Simulation summary

reaction Co(iPr-amd)2* → Co(iPr-amd)* + iPr-amd* on Co(0001), iPr-amd: N,N'-diisopropylacetamidinate
functional: rev-vdW-DF2
remark: DFT didn't follow the whole path
Co-N separation at the saddle point for the dissociating bond: 2.87 angstrom
TS imaginary mode frequency with a frozen slab (absolute value): 46 1/cm
net adsorbate charge at the transition state from Bader analysis: -0.85 e
ΔZPE‡ (forward): -0.05 eV